Relaxed structures from a DFT study of interstitial Be at the P core of the 30° Shockley partial in InP (F-43m)

They can include metastable forms and reference structures, such as a clean host or a free molecule. Learned potentials proposed many of the starting structures, and made any amorphous part.

The defect in the dipole's cell (BeIn288P288, charge +2), relaxed in r2SCAN:
577
Lattice="22.3452 -20.4671 0.9988 21.172 20.4671 -0.9253 0 0 16.707" pbc="T T T"
P 13.007 9.786 -0.404
In 27.546 7.236 -0.251
P 27.519 9.788 -0.253
In 15.436 10.625 -0.276
In 29.915 10.657 -0.336
P 15.466 13.191 -0.255
In 17.965 3.833 -0.151
P 17.896 6.387 -0.226
P 25.147 6.379 -0.188
In 20.313 7.229 -0.188
P 20.288 9.785 -0.208
In 22.7 10.635 -0.202
P 22.707 13.192 -0.166
In 17.892 14.036 -0.176
In 25.115 14.048 -0.198
P 22.814 2.97 -0.101
In 25.212 3.827 -0.127
P 17.962 16.598 -0.084
P 25.157 16.606 -0.117
In 20.39 17.465 -0.061
In 15.784 0.431 0.042
In 22.953 0.419 0.039
P 13.399 -0.438 0.116
In 20.706 -2.981 0.174
In 28.003 -2.995 0.246
In 13.503 -2.999 0.282
P 30.528 -7.236 0.396
P 32.968 -3.757 0.375
In 11.161 -6.478 0.486
In 32.946 -6.351 0.488
P 11.142 -3.941 0.493
Be 9.98 -0.652 0.465
P 8.739 -7.268 0.624
In 6.384 -2.988 0.746
In 35.417 -3.022 0.807
P 6.524 -0.42 0.891
In 4.142 0.444 0.978
P 42.939 -0.442 1.103
P 35.719 -0.457 1.179
In 40.554 0.432 1.166
P 4.414 2.992 1.24
In 6.855 3.838 1.299
P 6.922 6.394 1.417
In 35.994 3.936 1.469
P 35.983 6.465 1.539
In 33.555 0.677 1.581
In 9.363 7.197 1.614
P 11.887 2.93 1.731
P 33.572 3.158 1.694
In 31.148 7.293 1.714
P 31.136 9.834 1.737
In 11.796 10.657 1.667
In 14.305 3.829 1.847
P 14.246 6.385 1.767
P 28.763 6.405 1.837
P 16.655 9.787 1.823
In 26.307 10.628 1.842
In 28.796 3.857 1.88
P 21.524 6.378 1.907
In 16.671 7.228 1.852
In 23.931 7.227 1.897
P 23.902 9.78 1.885
In 19.076 10.631 1.879
P 19.096 13.19 1.913
P 26.299 13.18 1.88
In 21.512 14.044 1.931
P 19.185 2.976 1.956
P 26.423 2.97 1.969
In 21.594 3.824 1.974
P 21.572 16.603 2.02
In 23.986 17.473 1.995
P 24.196 -0.44 2.125
P 31.393 -0.434 2.096
In 19.342 0.427 2.125
In 26.589 0.421 2.103
In 21.948 -16.614 2.243
P 16.941 -0.426 2.168
P 19.534 -17.478 2.284
P 22.01 -14.057 2.33
In 24.428 -13.205 2.339
In 22.002 -6.388 2.339
P 21.938 -3.834 2.265
In 17.092 -2.978 2.291
In 24.348 -2.992 2.278
In 12.279 0.448 2.25
In 17.224 -13.172 2.383
P 17.21 -10.626 2.417
P 24.45 -10.646 2.371
In 19.621 -9.783 2.37
In 26.871 -9.804 2.419
P 19.591 -7.231 2.353
P 26.865 -7.241 2.389
In 14.751 -6.391 2.436
P 14.692 -3.834 2.382
P 29.254 -3.83 2.369
In 31.682 -2.995 2.425
In 29.287 -6.401 2.465
P 9.967 -0.612 2.466
P 31.728 -10.692 2.563
In 12.374 -9.798 2.55
P 12.352 -7.25 2.588
P 34.161 -7.229 2.605
In 9.95 -3.155 2.628
In 7.527 -6.447 2.727
In 36.596 -6.418 2.823
P 7.537 -3.9 2.806
P 36.647 -3.845 2.907
In 39.096 -3.013 3.002
In 7.727 0.481 3.006
P 2.992 -0.434 3.079
In 0.6 0.435 3.14
P 39.295 -0.45 3.221
In 36.941 0.479 3.295
P 8.099 2.984 3.403
P 37.108 3.018 3.551
In 34.784 7.28 3.649
P 10.58 6.311 3.731
In 10.576 3.727 3.755
In 32.326 3.95 3.802
P 32.365 6.476 3.794
In 12.999 7.206 3.838
P 13.006 9.782 3.776
In 29.923 10.656 3.836
In 27.544 7.246 3.927
P 27.523 9.795 3.923
In 15.431 10.63 3.901
P 15.456 13.2 3.923
P 15.538 2.968 3.97
P 29.992 3.005 3.984
In 17.959 3.823 4.03
In 25.208 3.831 4.048
P 17.891 6.378 3.953
P 25.148 6.382 3.985
In 20.309 7.224 3.99
P 20.286 9.781 3.969
In 22.699 10.632 3.977
P 22.71 13.19 4.012
In 17.883 14.038 4
In 25.118 14.046 3.982
P 22.815 2.97 4.069
P 17.942 16.601 4.091
P 25.169 16.606 4.066
In 20.368 17.464 4.112
P 27.789 -0.452 4.217
P 20.585 -0.436 4.201
In 22.975 0.42 4.194
In 30.143 0.471 4.159
P 23.133 -17.475 4.328
In 25.556 -16.614 4.334
In 20.72 -2.987 4.343
In 15.735 0.427 4.261
In 18.356 -16.602 4.382
P 25.629 -14.057 4.43
In 20.811 -13.197 4.423
P 23.216 -7.238 4.434
In 18.381 -6.391 4.442
P 18.319 -3.839 4.369
P 25.578 -3.842 4.384
In 27.996 -3.005 4.433
P 13.327 -0.44 4.41
P 18.396 -14.049 4.463
In 28.054 -13.212 4.499
P 20.82 -10.641 4.457
P 28.088 -10.649 4.519
In 16.004 -9.792 4.515
In 23.235 -9.795 4.455
P 15.976 -7.243 4.504
In 25.634 -6.401 4.466
In 13.502 -2.994 4.481
P 13.6 -10.651 4.605
In 30.516 -9.814 4.632
P 30.525 -7.236 4.576
P 32.97 -3.768 4.575
In 11.14 -6.416 4.696
In 32.946 -6.363 4.672
P 8.739 -7.265 4.802
P 11.116 -3.853 4.758
In 6.408 -3.01 4.931
In 35.418 -3.01 4.996
P 6.616 -0.447 5.101
In 4.212 0.439 5.174
P 42.867 -0.44 5.263
In 40.482 0.436 5.334
P 35.689 -0.441 5.361
P 4.424 2.991 5.42
In 6.86 3.841 5.489
P 6.923 6.397 5.596
In 35.984 3.929 5.673
P 35.978 6.459 5.731
In 9.361 7.203 5.789
In 11.795 10.657 5.845
In 33.531 0.678 5.885
P 11.84 2.879 5.919
P 33.558 3.161 5.891
P 14.23 6.354 5.946
In 31.14 7.291 5.896
P 31.136 9.828 5.908
In 14.276 3.787 6.029
P 28.754 6.404 6.011
In 16.657 7.212 6.028
P 16.648 9.776 5.995
In 26.309 10.624 6.021
P 19.2 2.976 6.129
P 26.407 2.968 6.143
In 28.779 3.859 6.076
P 21.53 6.378 6.083
In 23.937 7.225 6.076
P 23.904 9.778 6.062
In 19.069 10.623 6.054
P 19.09 13.184 6.084
P 26.3 13.175 6.06
In 21.505 14.04 6.104
In 21.606 3.826 6.152
P 21.558 16.599 6.187
In 23.968 17.473 6.162
P 17.019 -0.442 6.301
P 24.165 -0.447 6.3
P 31.361 -0.447 6.281
In 19.4 0.429 6.281
In 26.547 0.418 6.281
In 21.931 -16.611 6.42
P 21.932 -3.839 6.444
P 19.514 -17.478 6.464
P 22 -14.055 6.507
In 24.418 -13.201 6.516
P 24.444 -10.643 6.547
In 19.618 -9.788 6.549
P 19.587 -7.235 6.534
In 21.998 -6.393 6.518
P 14.737 -3.868 6.535
In 17.124 -2.994 6.458
In 24.341 -2.998 6.456
In 12.111 0.394 6.549
In 17.218 -13.176 6.566
P 17.207 -10.63 6.599
In 26.866 -9.805 6.6
P 26.86 -7.243 6.568
In 14.774 -6.419 6.603
In 29.282 -6.404 6.648
P 29.244 -3.834 6.553
In 31.673 -3.005 6.625
P 31.727 -10.688 6.74
In 12.387 -9.848 6.705
P 12.387 -7.312 6.716
P 34.16 -7.231 6.788
In 7.531 -6.456 6.909
In 9.932 -3.114 6.926
In 36.59 -6.404 7.004
P 7.53 -3.91 7.007
P 36.633 -3.832 7.1
In 39.082 -3.007 7.182
P 2.946 -0.431 7.213
In 0.563 0.441 7.276
In 7.668 0.449 7.267
P 39.263 -0.445 7.406
In 36.894 0.464 7.538
P 8.086 2.968 7.587
P 9.929 -0.634 7.739
P 37.094 3.011 7.748
In 34.773 7.279 7.845
In 10.561 3.739 7.936
P 10.575 6.319 7.906
In 32.32 3.952 8.013
P 32.352 6.482 7.97
In 12.997 7.208 8.011
P 13.006 9.782 7.952
In 29.914 10.637 8.012
P 15.563 2.973 8.139
P 17.898 6.386 8.126
In 27.545 7.231 8.114
P 20.285 9.782 8.145
P 27.517 9.78 8.102
In 15.431 10.628 8.073
P 15.459 13.195 8.091
P 29.981 3.001 8.155
In 17.976 3.834 8.199
In 25.214 3.823 8.237
P 25.147 6.375 8.165
In 20.315 7.227 8.165
In 22.698 10.628 8.153
P 22.699 13.184 8.187
In 17.886 14.036 8.172
In 25.105 14.035 8.156
P 25.126 16.589 8.237
In 30.095 0.461 8.328
P 22.818 2.967 8.252
P 17.948 16.597 8.258
In 20.371 17.466 8.286
P 27.739 -0.454 8.378
P 20.577 -0.434 8.396
In 15.873 0.441 8.383
In 22.971 0.417 8.387
P 23.124 -17.474 8.499
In 25.548 -16.608 8.505
In 20.721 -2.986 8.526
P 13.537 -0.491 8.468
In 18.334 -16.606 8.567
P 18.391 -14.052 8.645
P 25.624 -14.053 8.602
In 20.803 -13.199 8.603
P 20.816 -10.644 8.636
In 23.231 -9.798 8.635
P 23.211 -7.242 8.613
In 18.38 -6.393 8.625
In 25.627 -6.404 8.645
P 18.32 -3.839 8.557
P 25.567 -3.846 8.562
In 13.561 -3.044 8.637
In 27.981 -3 8.615
In 28.053 -13.218 8.679
P 28.086 -10.654 8.698
In 15.999 -9.797 8.7
P 15.976 -7.246 8.692
P 13.592 -10.647 8.796
In 30.514 -9.813 8.81
P 30.525 -7.237 8.755
In 11.183 -6.578 8.834
P 11.24 -4.064 8.845
P 32.977 -3.765 8.758
In 32.945 -6.353 8.852
P 8.743 -7.29 8.975
In 6.345 -3.01 9.099
In 35.417 -2.935 9.19
P 6.377 -0.448 9.248
In 4.045 0.473 9.347
P 42.896 -0.439 9.433
In 40.513 0.432 9.489
P 35.589 -0.387 9.572
P 4.402 3.005 9.598
In 6.859 3.829 9.668
P 6.92 6.387 9.778
In 35.926 3.9 9.868
P 35.975 6.442 9.914
P 9.975 -0.643 9.988
In 9.358 7.202 9.968
In 11.794 10.66 10.021
P 11.9 2.922 10.059
P 33.521 3.13 10.054
P 14.248 6.38 10.116
In 31.138 7.299 10.074
P 31.135 9.836 10.089
In 14.313 3.823 10.194
P 28.762 6.39 10.195
In 16.672 7.227 10.203
P 16.654 9.786 10.17
P 23.907 9.781 10.238
In 19.074 10.63 10.231
In 26.313 10.631 10.197
P 26.308 13.184 10.229
P 19.198 2.978 10.308
P 26.425 2.967 10.33
In 21.605 3.826 10.331
In 28.812 3.837 10.278
P 21.531 6.379 10.261
In 23.939 7.227 10.255
P 19.088 13.189 10.262
In 21.503 14.041 10.282
In 23.96 17.467 10.343
P 31.26 -0.461 10.388
P 21.551 16.599 10.367
P 16.998 -0.432 10.511
P 24.174 -0.445 10.49
In 12.255 0.409 10.455
In 19.387 0.43 10.483
In 26.561 0.416 10.471
P 19.514 -17.481 10.636
In 21.926 -16.612 10.595
P 21.931 -3.839 10.626
In 17.125 -2.985 10.644
In 24.34 -2.997 10.637
P 21.999 -14.057 10.683
In 17.208 -13.183 10.748
In 24.416 -13.205 10.694
P 24.441 -10.648 10.726
In 19.615 -9.79 10.729
P 19.588 -7.237 10.715
P 26.852 -7.249 10.745
In 21.998 -6.393 10.698
P 14.738 -3.862 10.74
P 29.226 -3.85 10.728
In 33.499 0.665 10.685
P 17.206 -10.634 10.781
In 26.862 -9.808 10.776
In 14.772 -6.414 10.789
In 29.273 -6.411 10.824
In 9.967 -3.115 10.816
In 31.639 -2.971 10.773
P 31.726 -10.689 10.917
In 12.388 -9.841 10.91
P 12.385 -7.303 10.935
P 34.163 -7.229 10.964
In 7.538 -6.436 11.072
P 7.561 -3.885 11.136
In 36.596 -6.408 11.171
In 7.81 0.422 11.174
P 36.656 -3.843 11.254
In 39.104 -3.013 11.357
P 2.911 -0.44 11.423
In 0.539 0.442 11.483
P 39.351 -0.461 11.571
In 36.971 0.382 11.651
P 8.142 2.923 11.737
P 37.098 2.959 11.908
In 34.778 7.287 12.018
In 10.602 3.733 12.084
P 10.586 6.315 12.075
P 13.008 9.785 12.127
In 32.379 3.997 12.175
P 32.352 6.52 12.157
In 13.005 7.211 12.185
In 15.434 10.63 12.25
In 29.922 10.659 12.189
P 15.549 2.977 12.317
P 30.043 2.97 12.342
P 17.896 6.383 12.304
P 25.153 6.379 12.343
In 20.313 7.227 12.342
In 27.552 7.241 12.285
P 20.288 9.784 12.321
P 27.524 9.792 12.278
In 22.701 10.634 12.328
P 15.46 13.195 12.267
In 25.119 14.049 12.327
P 22.82 2.971 12.431
In 17.968 3.827 12.378
In 25.217 3.825 12.411
P 22.71 13.193 12.361
In 17.885 14.036 12.354
P 17.948 16.595 12.446
P 25.168 16.608 12.404
In 30.128 0.396 12.521
In 20.37 17.463 12.471
P 13.337 -0.454 12.612
P 27.747 -0.455 12.584
P 20.585 -0.433 12.581
In 15.739 0.432 12.554
In 22.979 0.421 12.572
P 23.12 -17.472 12.676
In 18.319 -16.619 12.736
In 25.543 -16.605 12.688
P 18.321 -3.835 12.74
P 25.565 -3.848 12.743
In 20.722 -2.985 12.708
P 18.392 -14.061 12.82
P 25.624 -14.05 12.783
In 20.802 -13.203 12.78
P 20.815 -10.646 12.815
In 23.23 -9.799 12.813
P 23.21 -7.242 12.793
In 18.382 -6.388 12.805
In 25.627 -6.405 12.823
In 13.506 -3.007 12.803
In 27.978 -3.002 12.789
In 28.052 -13.21 12.855
P 28.089 -10.648 12.872
In 16.006 -9.788 12.879
P 15.978 -7.239 12.876
P 30.532 -7.232 12.927
P 32.987 -3.738 12.909
P 13.604 -10.643 12.983
In 30.518 -9.809 12.987
In 11.142 -6.423 12.99
In 32.948 -6.33 13.02
P 11.113 -3.86 12.963
P 8.739 -7.261 13.15
In 6.403 -2.995 13.253
P 6.6 -0.429 13.308
In 35.455 -2.986 13.351
In 4.195 0.441 13.459
In 33.599 0.659 13.494
P 42.888 -0.445 13.638
In 40.51 0.431 13.692
P 35.839 -0.477 13.786
P 4.431 2.988 13.759
In 6.879 3.819 13.81
P 6.93 6.38 13.937
In 35.963 3.914 14.007
P 35.988 6.453 14.085
In 9.366 7.195 14.139
P 11.884 2.944 14.249
P 33.58 3.107 14.227
In 11.795 10.661 14.195
P 14.247 6.383 14.296
In 31.139 7.312 14.258
P 16.656 9.789 14.348
P 31.133 9.849 14.271
In 14.31 3.827 14.378
In 28.816 3.841 14.402
P 21.528 6.378 14.437
P 28.764 6.396 14.368
In 16.672 7.229 14.38
In 23.936 7.225 14.428
P 23.903 9.779 14.415
In 19.077 10.631 14.408
In 26.308 10.626 14.373
P 19.097 13.191 14.44
P 26.296 13.177 14.408
P 19.192 2.978 14.486
P 26.43 2.971 14.505
In 21.6 3.824 14.506
In 21.513 14.046 14.457
P 21.575 16.605 14.542
In 23.988 17.477 14.511
P 31.498 -0.377 14.601
In 19.355 0.428 14.642
P 16.955 -0.427 14.655
P 24.176 -0.442 14.68
In 26.563 0.421 14.659
In 12.207 0.451 14.705
P 19.517 -17.48 14.808
In 21.929 -16.611 14.773
P 21.932 -3.835 14.809
In 17.098 -2.979 14.812
In 24.342 -2.994 14.816
P 22.004 -14.056 14.861
In 17.22 -13.175 14.919
In 24.419 -13.199 14.872
P 24.448 -10.641 14.902
In 19.619 -9.784 14.908
P 19.588 -7.231 14.896
P 26.868 -7.237 14.92
In 21.999 -6.39 14.877
P 14.701 -3.839 14.898
P 29.262 -3.823 14.894
In 31.676 -2.919 14.929
P 17.21 -10.626 14.96
In 26.87 -9.799 14.952
In 14.756 -6.395 14.958
In 29.29 -6.391 14.994
P 31.729 -10.694 15.092
In 12.375 -9.798 15.063
P 12.355 -7.251 15.07
P 34.162 -7.227 15.133
In 9.922 -3.158 15.108
P 9.932 -0.606 15.171
In 7.523 -6.451 15.257
P 7.517 -3.904 15.334
In 36.6 -6.427 15.356
P 36.662 -3.864 15.443
In 39.102 -3.01 15.542
In 7.641 0.481 15.471
P 2.999 -0.428 15.557
In 0.604 0.436 15.641
P 39.352 -0.457 15.789
In 36.998 0.463 15.846
P 8.098 2.971 15.928
P 37.123 3.008 16.079
In 34.774 7.306 16.174
In 10.58 3.729 16.28
In 32.36 3.945 16.288
P 10.581 6.312 16.259
P 32.366 6.479 16.324
In 13 7.211 16.364
P 15.551 2.975 16.497
P 30.017 3.007 16.511
In 30.192 0.464 16.628
P 27.821 -0.441 16.744
P 23.136 -17.475 16.847
P 20.552 -0.43 16.753
In 18.357 -16.604 16.915
In 25.561 -16.616 16.852
P 18.299 -3.826 16.911
P 25.586 -3.837 16.916
P 18.404 -14.05 16.995
P 25.632 -14.059 16.953
In 20.814 -13.196 16.957
In 28.06 -13.221 17.021
P 28.091 -10.655 17.045
P 20.825 -10.641 16.99
In 15.995 -9.778 17.05
In 23.239 -9.793 16.989
P 15.96 -7.226 17.048
P 23.222 -7.236 16.967
In 18.369 -6.381 16.978
In 25.639 -6.396 16.995
P 13.584 -10.615 17.148
In 30.518 -9.815 17.161
